Calculated properties

SiO2 on strain-relaxed Si0.25Ge0.75(001), O atom (bonded to 2 Si at 1.61 to 1.65 Å with an angle of 135°; 3.4 Å from the defect's centre; 1.4 Å into the amorphous SiO2 from the interface) at a Ge dangling bond (backed by two Si and one Ge) (charge -1; 0.7 Å into the Si0.25Ge0.75 from the interface) in a stack / HSE06 ΔSCF (remark: atoms' shifts narrowly missed their lab check; one small model of the interface; the alloy is an ordered stand-in) / O 1s core-level shift with respect to the mean binding energy in the interior of a-SiO2 without the defect -1.38 eV
amorphous Ga-Zn oxide (Ga:Zn = 5:1), O atom (neighbours Ga at 1.89 Å (which has 4 O), Ga at 1.93 Å (4 O), Ga at 2.07 Å (4 O); 3.15 Å from the defect) at an O vacancy (charge +2; the missing O was bonded to 2 Ga and 2 Zn; nearest metals Ga at 2.2 Å, Ga at 2.4 Å, Zn at 2.5 Å, Zn at 2.8 Å and Ga at 3.4 Å) / r²SCAN ΔSCF (remark: not checked against measurements; a learned potential made the glass; without the cell's charged background, about 0.2 eV higher per unit of positive charge) / O 1s binding energy relative to the average for oxygen in the defect-free film 0.86 eV
amorphous 4:2:3 indium-gallium-zinc oxide, O atom (neighbours In at 2.05 Å (which has 5 O), In at 2.06 Å (5 O), In at 2.14 Å (5 O); 2.54 Å from the defect) at an O vacancy with one H 3.5 Å away (charge -1; as H on metal; the missing O was bonded to 3 In and 1 Zn; the metals nearest to the vacant site are In at 1.9 Å, In at 2.2 Å, In at 2.2 Å, In at 2.4 Å and Zn at 2.9 Å) / LAK ΔSCF on r²SCAN geometries (remark: not checked against measurements; a learned potential made the glass; it may ionize in a larger cell; metals trap two of the electrons, and in HSE06 such forms are almost never as stable as charge +1; without the cell's charged background, about 0.2 eV higher per unit of positive charge) / O 1s binding energy relative to the average for oxygen in the defect-free film -1.75 eV
gaseous methanol (MeOH), O atom (bonded to H and C), molecule in isolation / CCSD(T) with a fixed core hole on r²SCAN+rVV10 geometries / XPS chemical shift of O 1s vs. O bonded to 2 H in H2O(g) -0.77 eV
In2O3 in the amorphous state, O atom (neighbours In at 2.09 Å (which has 6 O), In at 2.16 Å (5 O), In at 2.19 Å (5 O), In at 2.26 Å (6 O)), defect-free, melt-quenched sample 7 / r²SCAN ΔSCF (remark: not checked against measurements; a learned potential made the glass) / O 1s binding energy relative to the average for oxygen in the defect-free film 0.25 eV
wurtzite BeO [P63mc], B on Be's site, charge -3, atom: O with 1 B at 1.38 Å and 2 Be at 1.53 to 1.57 Å, 1.4 Å from the defect / r²SCAN ΔSCF (remark: such values missed their lab check) / O 1s core-level shift relative to the perfect crystal -2.75 eV / initial-state contribution to the O 1s core-level shift relative to the perfect crystal -2.54 eV / screening contribution to the O 1s binding-energy shift with respect to the pristine crystal -0.21 eV
amorphous InZnO_x (In/Zn = 1/3), O atom (neighbours Zn at 1.95 Å (which has 4 O), In at 2.09 Å (5 O), In at 2.16 Å (6 O), In at 2.32 Å (6 O)), defect-free, melt-quenched sample 7 / HSE06 ΔSCF on r²SCAN geometries (remark: not checked against measurements; a learned potential made the glass) / O 1s binding energy relative to the average for oxygen in the defect-free film 0.23 eV
bare monoclinic-phase HfO2 (-111) substrate, O atom (bonded to C, and to Hf of the surface) of intact adsorbed acetone, coverage 0.76 × 10¹⁴ cm⁻² / r²SCAN ΔSCF on r²SCAN+rVV10 geometries (remark: not checked against measurements; a bond of the surface opens) / core-level O 1s binding-energy shift (relative to O bonded to C in gaseous acetone) -1.93 eV / initial-state part of the O 1s shift (relative to O bonded to C in gaseous acetone) 0.01 eV / final-state (screening) part of the O 1s shift (relative to O bonded to C in gaseous acetone) -1.94 eV
bilayer of a-Al2O3 on top of a-SiO2, O atom (bonded to 1 H at 0.99 Å and 2 Al at 1.82 to 1.83 Å; bonded to the added H; 4.6 Å into the amorphous Al2O3 from the interface) at an O vacancy with added 2 H (charge +2; 3.0 Å into the amorphous Al2O3 from the interface) in a stack / r²SCAN ΔSCF on HSE06 geometries (remark: atoms' shifts narrowly missed their lab check; one small model of the interface) / O 1s core-level shift relative to the same atom in the defect-free structure 4.55 eV
amorphous 2:1:2 indium-gallium-zinc oxide, O atom (neighbours Zn at 1.89 Å (which has 3 O), In at 2.05 Å (5 O), In at 2.13 Å (5 O); H at 2.23 Å; 1.83 Å from the defect) at an O vacancy with one H 3.5 Å away (charge -1; as H on metal; the missing O was bonded to 1 In, 1 Ga and 1 Zn; the metals nearest to the vacant site are Zn at 1.7 Å, In at 1.9 Å, In at 2.4 Å, Zn at 3.3 Å and In at 3.4 Å) / LAK ΔSCF on r²SCAN geometries (remark: not checked against measurements; a learned potential made the glass; it may ionize in a larger cell; metals trap two of the electrons, and in HSE06 such forms are almost never as stable as charge +1; without the cell's charged background, about 0.2 eV higher per unit of positive charge) / O 1s binding energy relative to the average for oxygen in the defect-free film -0.71 eV
amorphous InGaO_x (In/Ga = 2/1), O atom (of a hydroxyl; neighbours In at 2.09 Å (which has 5 O), In at 2.12 Å (6 O); H at 0.981 Å; 0.98 Å from the defect) at an O vacancy holding two H (charge +2; as one H on metal and a hydroxyl; the missing O was bonded to 2 In and 2 Ga; nearest metals Ga at 1.9 Å, In at 2.2 Å, In at 2.3 Å, Ga at 3.3 Å and Ga at 3.5 Å) / r²SCAN ΔSCF (remark: a learned potential made the glass; without the cell's charged background, about 0.2 eV higher per unit of positive charge) / O 1s binding energy relative to the average for oxygen in the defect-free film 1.41 eV
SiO2-covered Si(110), O atom (bonded to 2 Si at 1.64 Å with an angle of 124°; 2.7 Å from the defect's centre; 3.6 Å into the amorphous SiO2 from the interface) at a Si dangling bond (backed by three O) with added OH (charge 0; 4.5 Å into the amorphous SiO2 from the interface) in a stack / PBEsol ΔSCF on HSE06 geometries (remark: atoms' shifts narrowly missed their lab check; one small model of the interface) / O 1s core-level shift relative to the same atom in the defect-free structure 0.37 eV / ΔEB^initial(O 1s) vs. the same atom without the defect 0.43 eV / final-state contribution to the O 1s core-level shift relative to the same atom without the defect -0.06 eV